{"compound": "monoclinic Pb5C4Ge", "space_group": "#8", "method": "DFT-r2SCAN", "crystal density [g/cm3]": 9.164, "mean nearest-neighbor separation [Å]": 2.347, "cell length a [Å]": 12.97, "cell parameter along the b axis [Å]": 3.844, "c [Å]": 9.618, "conventional unit cell angle β [degrees]": 119.0}
{"compound": "Co4GaAlSn2", "space_group": "Pmmm", "method": "DFT-r2SCAN", "crystal density [g/cm3]": 8.855, "mean nearest-neighbor separation [Å]": 2.584, "cell length a [Å]": 3.025, "cell parameter along the b axis [Å]": 4.202, "c [Å]": 8.406, "average distance between Al and its 8 nearest neighbours [Å]": 2.590}
{"compound": "cubic Nb3Rh", "space_group": "#225", "method": "DFT-r2SCAN", "crystal density [g/cm3]": 9.490, "mean nearest-neighbor separation [Å]": 2.789, "cell length a [Å]": 6.440, "shortest Rh–X distance (X any atom) [Å]": 2.789}
{"compound": "tetragonal TaNb5Ru2", "space_group": "#139", "method": "DFT-r2SCAN", "crystal density [g/cm3]": 10.43, "mean nearest-neighbor separation [Å]": 2.785, "cell length a [Å]": 4.553, "c [Å]": 13.02, "average distance between Ta and its 8 nearest neighbours [Å]": 2.822, "average distance between Nb and its 8 nearest neighbours [Å]": 2.803}
{"compound": "hexagonal Mo4GeSn3", "space_group": "#187", "method": "DFT-r2SCAN", "crystal density [g/cm3]": 9.324, "mean nearest-neighbor separation [Å]": 2.695, "cell length a [Å]": 6.452, "c [Å]": 4.014, "average distance from the Mo site to its 4 nearest neighbors [Å]": 2.723}
{"compound": "orthorhombic Sc2Co3Ir3B4", "space_group": "#65", "method": "DFT-r2SCAN", "crystal density [g/cm3]": 10.58, "mean nearest-neighbor separation [Å]": 2.241, "cell length a [Å]": 5.208, "cell parameter along the b axis [Å]": 8.837, "c [Å]": 6.046, "average distance between Ir and its 4 nearest neighbours [Å]": 2.132}
{"compound": "tetragonal Ca4Se3Te", "space_group": "#139", "method": "DFT-r2SCAN", "crystal density [g/cm3]": 3.921, "mean nearest-neighbor separation [Å]": 2.981, "cell length a [Å]": 6.065, "c [Å]": 12.08, "average distance from the Ca site to its 6 nearest neighbors [Å]": 3.029}
{"compound": "tetragonal PbLaO2Br", "space_group": "#107", "method": "DFT-r2SCAN", "crystal density [g/cm3]": 6.832, "mean nearest-neighbor separation [Å]": 2.564, "cell length a [Å]": 4.103, "c [Å]": 13.23, "average distance from the La site to its 4 nearest neighbors [Å]": 2.340}
{"compound": "TaNb2Mo2Rh", "space_group": "I4mm", "method": "DFT-r2SCAN", "crystal density [g/cm3]": 11.12, "mean nearest-neighbor separation [Å]": 2.750, "cell length a [Å]": 4.553, "c [Å]": 19.06, "average distance between Ta and its 14 nearest neighbours [Å]": 2.961, "average distance between Nb and its 14 nearest neighbours [Å]": 2.959}
{"compound": "SrCa3O4", "space_group": "Pm-3m", "system": "+2% biaxial strain in the (001) plane", "method": "DFT-r2SCAN", "crystal density [g/cm3]": 3.722, "mean nearest-neighbor separation [Å]": 2.426, "shortest bond length from Sr to its first coordination sphere [Å]": 2.426, "maximum first-shell Sr–neighbour separation r_max [Å]": 2.500, "εzz (z normal to the (001) plane) [%]": -1.000}
{"compound": "monoclinic Li2YSbTeSe3", "space_group": "#6", "method": "DFT-r2SCAN", "crystal density [g/cm3]": 4.916, "mean nearest-neighbor separation [Å]": 2.772, "cell length a [Å]": 7.053, "cell parameter along the b axis [Å]": 4.126, "c [Å]": 7.238, "conventional unit cell angle β [degrees]": 109.2}
{"compound": "tetragonal Cs4OCl2", "space_group": "#139", "method": "DFT-PBEsol", "crystal density [g/cm3]": 3.704, "mean nearest-neighbor separation [Å]": 2.993, "cell length a [Å]": 5.685, "c [Å]": 17.16, "average distance from the Cs site to its first coordination shell [Å]": 2.806}
{"compound": "cubic Ba2TlVO6", "space_group": "#225", "method": "DFT-HSE06", "crystal density [g/cm3]": 7.532, "mean nearest-neighbor separation [Å]": 2.116, "cell length a [Å]": 8.203, "average distance from the V site to its 6 nearest neighbors [Å]": 1.875}
{"compound": "monoclinic Ca6STeSe4", "space_group": "#12", "method": "DFT-r2SCAN", "crystal density [g/cm3]": 3.719, "mean nearest-neighbor separation [Å]": 2.921, "cell length a [Å]": 7.318, "cell parameter along the b axis [Å]": 12.67, "c [Å]": 7.307, "conventional unit cell angle β [degrees]": 109.3}
{"compound": "CsKNaAs", "space_group": "P-3m1", "method": "DFT-HSE06", "crystal density [g/cm3]": 2.972, "mean nearest-neighbor separation [Å]": 3.347, "cell length a [Å]": 5.358, "average distance from the As site to its 3 nearest neighbors [Å]": 3.095}
{"compound": "hexagonal CsRbBr2", "space_group": "#187", "system": "SL with (m, n) = (1, 1)", "method": "DFT-r2SCAN", "crystal density [g/cm3]": 3.498, "mean nearest-neighbor separation [Å]": 3.531, "cell length a [Å]": 4.876, "c [Å]": 8.719, "average distance between Cs and its 6 nearest neighbours [Å]": 3.622, "average distance between Rb and its 6 nearest neighbours [Å]": 3.501}
{"compound": "ScNaSe2", "space_group": "R3m", "method": "DFT-r2SCAN", "crystal density [g/cm3]": 3.668, "mean nearest-neighbor separation [Å]": 2.730, "cell length a [Å]": 3.940, "c [Å]": 22.82, "average distance from the Na site to its 4 nearest neighbors [Å]": 2.875}
{"compound": "monoclinic SnHfSi2O8", "space_group": "#10", "method": "DFT-r2SCAN", "crystal density [g/cm3]": 6.675, "mean nearest-neighbor separation [Å]": 1.838, "cell length a [Å]": 4.506, "cell parameter along the b axis [Å]": 2.950, "c [Å]": 9.011, "conventional unit cell angle β [degrees]": 91.61}
{"compound": "rhombohedral SrMgSe2", "space_group": "#160", "method": "DFT-r2SCAN", "crystal density [g/cm3]": 4.414, "mean nearest-neighbor separation [Å]": 2.864, "cell length a [Å]": 4.079, "c [Å]": 21.14, "average distance from the Sr site to its 6 nearest neighbors [Å]": 3.098}
{"compound": "2H-WTe2", "method": "r2SCAN+rVV10", "remark": "doubtful: two programs disagree under rev-vdW-DF2", "crystal density [g/cm3]": 9.405, "c [Å]": 14.24, "experiment": "WTe2 (orthorhombic, Pmn21): density 9.49 g/cm³"}
{"compound": "BaLaCu2As2", "space_group": "P-3m1", "method": "DFT-r2SCAN", "crystal density [g/cm3]": 6.593, "mean nearest-neighbor separation [Å]": 2.723, "cell length a [Å]": 4.225, "c [Å]": 9.012, "average distance from the Cu site to its 3 nearest neighbors [Å]": 2.442}
{"compound": "monoclinic WF3", "space_group": "#12", "method": "r2SCAN+rVV10", "crystal density [g/cm3]": 8.633, "mean nearest-neighbor separation [Å]": 2.053, "cell length a [Å]": 4.538, "cell parameter along the b axis [Å]": 7.855, "c [Å]": 5.426, "conventional unit cell angle β [degrees]": 106.7}
{"compound": "trigonal Ba3HfSnPbO9", "space_group": "#156", "method": "DFT-r2SCAN", "crystal density [g/cm3]": 7.946, "mean nearest-neighbor separation [Å]": 2.249, "cell length a [Å]": 5.932, "c [Å]": 7.271, "average distance from the Pb site to its 6 nearest neighbors [Å]": 2.154}
{"compound": "monoclinic Li4Sr3SnPbN6", "space_group": "#8", "method": "DFT-r2SCAN", "crystal density [g/cm3]": 5.222, "mean nearest-neighbor separation [Å]": 2.140, "cell length a [Å]": 6.199, "cell parameter along the b axis [Å]": 11.00, "c [Å]": 6.547, "conventional unit cell angle β [degrees]": 93.85}
{"compound": "Cd2InSbO6", "space_group": "R3", "method": "DFT-r2SCAN", "crystal density [g/cm3]": 7.392, "mean nearest-neighbor separation [Å]": 2.052, "cell length a [Å]": 5.547, "c [Å]": 14.10, "average distance from the Cd site to its 6 nearest neighbors [Å]": 2.363, "experiment": "Cd2InSbO6 (rhombohedral Mg3TeO6 type, R-3): density 7.01 g/cm³ (X-ray density)"}
{"compound": "orthorhombic Sn5Se3Te2", "space_group": "#71", "method": "DFT-r2SCAN", "crystal density [g/cm3]": 6.152, "mean nearest-neighbor separation [Å]": 3.045, "cell length a [Å]": 4.356, "cell parameter along the b axis [Å]": 6.185, "c [Å]": 21.75, "average distance from the Sn site to its 6 nearest neighbors [Å]": 3.085}
{"compound": "Ti3ZnAl3Si2", "space_group": "P-62m", "method": "DFT-r2SCAN", "crystal density [g/cm3]": 4.269, "mean nearest-neighbor separation [Å]": 2.532, "cell length a [Å]": 6.624, "c [Å]": 3.543, "average distance from the Ti site to its 11 nearest neighbors [Å]": 2.801}
{"compound": "monoclinic Al4NP2As", "space_group": "#6", "method": "DFT-r2SCAN", "crystal density [g/cm3]": 2.986, "mean nearest-neighbor separation [Å]": 2.154, "cell length a [Å]": 6.042, "cell parameter along the b axis [Å]": 3.692, "c [Å]": 6.453, "conventional unit cell angle β [degrees]": 90.34}
{"compound": "monoclinic In2GaAlP2As2", "space_group": "#8", "method": "DFT-HSE06", "crystal density [g/cm3]": 4.601, "mean nearest-neighbor separation [Å]": 2.446, "cell length a [Å]": 13.61, "cell parameter along the b axis [Å]": 4.091, "c [Å]": 7.087, "conventional unit cell angle β [degrees]": 100.0}
{"compound": "tetragonal K2MnCl5Br", "space_group": "#107", "method": "DFT-HSE06", "crystal density [g/cm3]": 2.623, "mean nearest-neighbor separation [Å]": 2.571, "cell length a [Å]": 7.035, "c [Å]": 9.985, "average distance from the K site to its 12 nearest neighbors [Å]": 3.527}
{"compound": "tetragonal ZrTi3Ta4Si4", "space_group": "#107", "method": "DFT-r2SCAN", "crystal density [g/cm3]": 8.743, "mean nearest-neighbor separation [Å]": 2.651, "cell length a [Å]": 5.319, "c [Å]": 14.38, "average distance between Zr and its 5 nearest neighbours [Å]": 2.726, "average distance between Ti and its 5 nearest neighbours [Å]": 2.717}
{"compound": "monoclinic YHSeS", "space_group": "#6", "method": "HSE06+D3", "crystal density [g/cm3]": 3.574, "mean nearest-neighbor separation [Å]": 2.081, "cell length a [Å]": 5.497, "cell parameter along the b axis [Å]": 4.090, "c [Å]": 8.306, "conventional unit cell angle β [degrees]": 90.19}